Computed values

* L12 CrPt3 (space group Pm-3m): MACE-MPA-0 (machine-learned potential) bulk modulus K 249 GPa
* Ca3NiTiO6 (space group No. 167): r²SCAN magnetization M 0.2 μB per atom
* ZnAl2O4 (space group Cmcm): rSCAN calculated smallest valence-to-conduction band gap at the same k-point 4.545 eV
* MoPt5 (space group P-62m): PBEsol electronic DOS in a window of about ±0.2 eV centered on the Fermi energy 1.186 states/eV per atom